{"compound": "PtF2(a) → PtF(a) + F(a) on the Pt(111) facet", "method": "harmonic transition-state theory on r2SCAN+rVV10//rev-vdW-DF2", "remark": "the same calculation in rev-vdW-DF2 missed its lab check on barriers", "decadic logarithm of the forward rate coefficient in s⁻¹ at 200 °C": 8.5, "decadic logarithm of the forward rate coefficient in s⁻¹ at 300 °C": 9.3, "decadic logarithm of the forward rate coefficient in s⁻¹ at 400 °C": 9.9, "log10(k_rev/s⁻¹) at 300 °C, per site at unit coverages": 9.3}
{"compound": "gas-phase dissociative ionization e⁻ + Y(NH2)(NMe2)2 → Y(NMe2)2 + NH2⁺ + 2 e⁻", "method": "CCSD(T)//ωB97X-D3(BJ)", "remark": "not checked against measurements", "thermodynamic threshold energy at 0 K [eV]": 15.27}
{"compound": "clean w-ZnO(10-10)", "system": "etch step (*Br)2(*O)2(*OH)Zn → the surface without it + ZnBr2(g) (ZnBr2 leaving; once the site has reacted with 2 HBr), 1.34 nm² cell", "method": "HSE06-D3(BJ)//r2SCAN+rVV10", "remark": "not checked against measurements; it's only for a move to another site; the saddle may be that of another motion", "activation energy barrier [eV]": 1.52, "barrier for the reverse step, starting from the adsorbed products [eV]": 1.36, "max_(i<j) (Ej − Ei) along the reaction path, including desorption [eV]": 3.21}
{"compound": "clean Al(111) + 3.6 Br/nm²", "system": "recoil ejection of AlBr from the surface, kick along the outward normal to the group AlBr as a whole with ligands that it shared with its neighbours, which has 9 Al-Al and 1 Br-Al bonds to the surface and whose Al lies 2.66 Å below the highest atom, 0.83 nm² cell at 0 K", "method": "RPBE on r2SCAN geometries", "remark": "the same calculation in r2SCAN missed its lab check on differences between elements' cohesive energies", "E_removal (neutral AlBr to infinite separation, unrelaxed) [eV]": 1.96}
{"compound": "As• site back-bonded to two Ga and one As, near the interface of Al2O3 grown on As-terminated GaAs(001)", "system": "1.6 Å into the GaAs from interface 2, the lower As-terminated (001) face of GaAs against Al2O3, total charge 0, reaction: As-H + H2O → As-OH + H2", "method": "RPBE", "remark": "one path at one site in one model; a route with other bond changes is lower; an end point may not be fully relaxed; more than one step, with one saddle converged; the path dips below its start; a lower spin state wasn't relaxed; not checked against measurements", "Ea (forward) [eV]": 2.34}
{"compound": "polar-oriented GaN with SiO2 overlayers", "system": "N atom (bonded to 1 Si at 1.69 Å and 3 Ga at 1.98 to 2.04 Å; bonded to the added Si; 1.5 Å into the GaN from the interface at the Ga face (0001) of GaN) at a Ga dangling bond (backed by three N) with Si in place of the Ga (charge +2; 1.3 Å into the GaN from the interface at the Ga face (0001) of GaN) in a stack", "method": "PBEsol ΔSCF on HSE06 geometries", "remark": "atoms' shifts narrowly missed their lab check; one small model of the interface", "N 1s chemical shift relative to the same atom in the absence of the defect [eV]": 1.71, "ΔEB^initial(N 1s) vs. the same atom without the defect [eV]": 1.63, "final-state component of the N 1s CLS vs. the same atom in the defect-free cell [eV]": 0.08}
{"compound": "O out-diffusion at Si-terminated ZrSi2(021)", "system": "axes c < a < b, 1.6 O atoms/nm², from its most stable site up to 2.58 Å deep to that on the surface", "method": "RPBE + harmonic transition-state theory on rescaled rev-vdW-DF2 geometries and vibrations", "remark": "not checked against measurements; a lower route may have been missed", "decimal logarithm of the rate constant k in reciprocal seconds at 200 °C": 3.7, "decimal logarithm of the rate constant k in reciprocal seconds at 300 °C": 5.4, "decimal logarithm of the rate constant k in reciprocal seconds at 400 °C": 6.5}
{"compound": "clean GaAs(110) slab", "system": "O atom (bonded to Ru, and to Ga of the surface; one of 2 alike) of intact adsorbed RuO4, coverage 0.74 per nm²", "method": "r2SCAN+rVV10", "remark": "partly dissociated, with a bond stretched by over 18%; a bond of the surface opens", "O–Ru bond length [Å]": 1.89, "distance from adsorbate O to the bonded surface Ga atom [Å]": 1.89, "height h above the top non-H atom of the adsorbate-free slab [Å]": 0.5}
{"compound": "amorphous oxide with a metal composition of In:Ga:Zn = 1:1:4", "system": "O atom (bonded to 1 In and 3 Zn; 2.84 Å from the defect) at an O vacancy holding one H (charge +1; as H on metal; the missing O was bonded to 1 Ga and 2 Zn; nearest metals Ga at 1.8 Å, Zn at 2.1 Å, Zn at 2.8 Å, Zn at 3.2 Å and Zn at 3.3 Å)", "method": "HSE06 on r2SCAN geometries", "remark": "such values missed their lab check; a learned potential made the glass", "¹⁷O quadrupolar coupling constant C_Q [MHz]": -2.11}
{"compound": "alpha-quartz SiO2", "space_group": "P3221", "system": "B on Si's site next to S on O's site, charge 0, spin 1/2, about C1 symmetry, nucleus: O with 2 Si at 1.61 to 1.62 Å, 2.93 Å from the atom with the most spin", "method": "DD-PBE0 on HSE06 geometries", "a_iso(¹⁷O) [MHz]": -9.12, "¹⁷O dipolar hyperfine coupling T (A∥ = a_iso + 2T) [MHz]": -4.06, "quadrupolar coupling constant χ of oxygen-17 [MHz]": -5.13, "local spin population from Voronoi analysis [electrons]": 0.024}
{"compound": "splitting of chemisorbed CH3N(CH2)CH3 into adsorbed CH3N(CH2)CH2 and a hydrogen adatom on Al-terminated Ni2Al3(10-11)", "method": "harmonic transition-state theory on rev-vdW-DF2", "remark": "this method missed its lab check on barriers", "decadic logarithm of the forward rate coefficient in s⁻¹ at 200 °C": -0.1, "decadic logarithm of the forward rate coefficient in s⁻¹ at 300 °C": 2.1, "decadic logarithm of the forward rate coefficient in s⁻¹ at 400 °C": 3.7, "log10(k_rev/s⁻¹) at 300 °C, per site at unit coverages": -2.7}
{"compound": "bilayer of boron phosphide on WSSe (Se-W-S from the bottom) sliding from AbA Ba to AbA Cb stacking", "system": "sites lettered from the bottom, anions in capitals, strained to a common lattice", "method": "DFT-LDA", "remark": "not checked against measurements; the LDA lacks long-range dispersion", "interlayer binding energy (in AbA Cb stacking) [meV/Å²]": 13.25}
{"compound": "hydroxylated monoclinic HfO2(-111), with 2.3 terminal OH and 2.3 bridging OH per nm²", "system": "reaction O-AlEt2* + H2O → O-AlEt(OH)* + C2H6 (co-reactant's ligand exchange; following O-H* + AlEt3 → O-AlEt2* + C2H6; the grafted Al is bonded to one O and one OH of the surface), 1.31 nm² cell", "method": "HSE06-D3(BJ)//r2SCAN+rVV10", "remark": "r2SCAN+rVV10 missed its lab check on barriers; a higher saddle may lie on the way; the barrier may be largely the molecule's release from another site", "Ea (from the adsorbed state) [eV]": 1.10, "energy of the activated complex with the isolated reactants taken as zero [eV]": -0.24, "ΔE‡_rev (adsorbed products → TS) [eV]": 2.25}
{"compound": "gas-phase ion-pair formation e⁻ + Si(NH2)(NMe2) → Si(NH2)⁻ + NMe2⁺ (rearranged) + e⁻", "method": "B2GP-PLYP-D3(BJ)//ωB97X-D3(BJ)", "remark": "not checked against measurements; a ground state's spin is unsure", "thermodynamic threshold energy at 0 K [eV]": 9.52}
{"compound": "amorphous oxide with a metal composition of In:Ga:Zn = 10:1:1", "system": "O atom (bonded to 3 In at 2.07 to 2.12 Å) (the lower in coupling of 2 such), defect-free, quenched sample 6", "method": "r2SCAN meta-GGA", "remark": "such values missed their lab check; a learned potential made the glass; the sign means little, as η is near 1", "¹⁷O quadrupolar coupling constant C_Q [MHz]": -4.93, "quadrupole asymmetry parameter η": 0.93}
{"compound": "clean C54-TiSi2(001)", "system": "O atom (in C3CoO3; bonded to C, and to Ti of the surface; O-C 1.23 Å, O-surface Ti 2.11 Å) of reacted Co(CO)3(NO) (split into C3CoO3 (on Si and Ti), N (on Si and Ti) and O (on Si and Ti)), coverage 0.64 per nm²", "method": "PBEsol ΔSCF on r2SCAN+rVV10 geometries", "remark": "its lab check passed, but had no case like this; the thin slab distorts; the surface is metastable, as it has a lower form; other products may be lower", "BE(O 1s) relative to the Fermi edge with single-line experimental calibration [eV]": 532.00}
{"compound": "gas-phase dissociation As(OH)(OiPr)2⁻ (in loosely held pieces) → As(OiPr)2⁻ + OH", "method": "ωB97M-V//ωB97X-D3(BJ)", "remark": "not checked against measurements", "dissociation energy (T = 0 K) [eV]": 3.21}
{"compound": "Ti diffusion along the (10-12)[1-210] symmetric tilt grain boundary in hcp Ru", "method": "r2SCAN meta-GGA", "remark": "this method missed its lab check; may depend on the cell's width", "activation energy in the easiest direction minus the bulk value [eV]": -1.40, "difference between grain-boundary and bulk activation energies plus segregation energy (lowest-barrier direction) [eV]": -1.78}
{"compound": "Ga1 N1", "system": "B_Ga–Be_i complex, charge 0, C1 but nearly Cs symmetry, local vibrational mode: the 13th highest of 13, in a phonon gap", "method": "r2SCAN meta-GGA", "remark": "its lab check passed, but had no case like this", "change in harmonic wavenumber when the defect's boron-11 atom is replaced by boron-10 [cm^-1]": 1.1}
{"compound": "gas-phase ligand exchange between SiF4 and TiCl4 to form SiClF3 and TiCl3F", "method": "ωB97X-D3(BJ)", "length of the reacting Si–F bond in the first reactant [Å]": 1.57, "Mayer bond order of the reacting Si-F bond in the first reactant": 1.20, "q_Hirshfeld(Si) in the first reactant [e]": 0.69, "Ti–Cl bond length (reacting bond, second reactant) [Å]": 2.16, "second-reactant Mayer bond order for the Ti–Cl bond that undergoes reaction": 1.20, "Ti Hirshfeld charge (reactant 2) [e]": 0.42}
{"compound": "dissociation of SiClI2* into SiClI* and I* on the Si-terminated HfSi(210) surface (lattice parameters b < c < a)", "method": "harmonic transition-state theory on r2SCAN+rVV10//rev-vdW-DF2", "remark": "the same calculation in rev-vdW-DF2 missed its lab check on barriers", "decadic logarithm of the forward rate coefficient in s⁻¹ at 200 °C": 11.8, "decadic logarithm of the forward rate coefficient in s⁻¹ at 300 °C": 11.9, "decadic logarithm of the forward rate coefficient in s⁻¹ at 400 °C": 12.0, "log10(k_rev/s⁻¹) at 300 °C, per site at unit coverages": 9.4}
{"compound": "inward F diffusion at the RuSi(110) surface (CsCl structure, Ru/Si termination)", "system": "1.4 F atoms/nm², from its most stable site up to 2.15 Å deep to that 2.15 to 4.3 Å deep", "method": "r2SCAN+rVV10 + harmonic transition-state theory on rescaled rev-vdW-DF2 geometries and vibrations", "remark": "not checked against measurements; the shallow and deep sites lie at nearly one depth; a host atom moved far off its site; metastable, as a structure with a displaced host atom lies lower; rough, as the saddle is mainly a motion of other atoms", "decimal logarithm of the rate constant k in reciprocal seconds at 200 °C": 12.3, "decimal logarithm of the rate constant k in reciprocal seconds at 300 °C": 12.4, "decimal logarithm of the rate constant k in reciprocal seconds at 400 °C": 12.5}
{"compound": "gas-phase protolysis Pt(CH3)2(cod) + HBr → Pt(CH3)(cod)Br + CH4", "system": "cod: 1,5-cyclooctadiene", "method": "PBE0-D3(BJ)//ωB97X-D3(BJ)", "remark": "the same calculation in ωB97M-V missed its lab check on activation energies", "enthalpy barrier at 298 K with respect to the free reactants on the singlet potential energy surface [kJ mol⁻¹]": 14.2}
{"compound": "Al1 N1", "system": "Sc_Al–Zr_Al complex, charge -1, spin 1, about Cs symmetry, nucleus: Al with 4 N at 1.80 to 1.91 Å, 3.2 Å from the atom with the most spin, mean of 2 alike", "method": "DD-PBE0 on HSE06 geometries", "²⁷Al quadrupolar coupling constant [MHz]": -4.50, "local spin population from Voronoi analysis [electrons]": 0.013}